First-principles data

We ran GGA-PBEsol on rock-salt MgSe and found that its polycrystalline shear modulus in the Voigt-Reuss-Hill approximation is 44.67 GPa, its Hill-averaged Young's modulus is 109.2 GPa, its E − E<sub>WZ</sub> is -44.99 meV per atom, its Poisson's ratio (Hill) is 0.222 and its longitudinal wave speed c<sub>L</sub> in a polycrystal is 5.428 km s⁻¹.

When YScInN<sub>3</sub> (I4mm, tetragonal) is calculated with PET-OMAD-S (machine-learned potential) (remark: without LO-TO splitting), the highest phonon wavenumber at q = 0 (without LO–TO splitting) is 582 cm^-1.

When HfSi3C2Ge2 (P3m1) is calculated with GGA-PBE (remark: doubtful: it includes the strain energy of another functional's geometry), the ΔH<sub>f</sub> is 0.1 eV per atom.

When In3GaO6 (R-3) (R-3 order with 50% unlike pairs) is calculated with GGA-PBE, the crystallographic density D<sub>x</sub> is 6.828 g/cm3, the average nearest-neighbor distance is 2.081 Å, the lattice constant a is 5.446 Å and the c lattice constant is 28.98 Å.

We ran HSE06@PBE on an atomically thin sheet of Bi<sub>2</sub>Se<sub>2</sub>Te (+0.75% in-plane biaxial strain) and found that its theoretical direct band gap is 1.745 eV.

We ran GGA-PBE on K<sub>2</sub>WO<sub>4</sub> (Fd-3m, cubic) and found that its m<sub>h</sub>* (harmonic average over directions) is 3.317 m_0.

When Sr<sub>2</sub>TiRuO<sub>6</sub> (P4/mbm, tetragonal) (+1% isotropic strain within the (001) plane) is calculated with GGA-PBE, the lattice strain perpendicular to the (001) planes is -0.661 %.

We ran WC on an atomically thin sheet of Sn<sub>2</sub>CO<sub>2</sub> and found that its theoretical energy gap is 1.0 eV.

When an atomically thin sheet of InI is calculated with LDA, the minimum optical phonon frequency ω<sub>min</sub> at the Γ point (imaginary modes negative) is 27.62 cm^-1.

We ran r²SCAN on a sheet of TiSe2 and found that its DOS within ~0.2 eV of E<sub>F</sub> is 0.244 states/eV per atom.

When ZrN (P6<sub>3</sub>/mmc, hexagonal) (+0.8% isotropic strain within the (0001) plane) is calculated with r²SCAN, the minimum optical phonon frequency ω<sub>min</sub> at the Γ point (imaginary modes negative) is 170.8 cm^-1.

When Li<sub>8</sub>GeO<sub>6</sub> (P6<sub>3</sub>cm, hexagonal) is calculated with rigid-ion Morse (force field), the elastic stiffness constant C<sub>44</sub> is 43.51 GPa, the Poisson's ratio (Hill) is 0.330, the longitudinal wave speed c<sub>L</sub> in a polycrystal is 7.856 km s⁻¹, the aggregate shear-wave velocity V<sub>S</sub> is 3.962 km s⁻¹ and the elastic Debye temperature θ<sub>D</sub> is 622.6 K.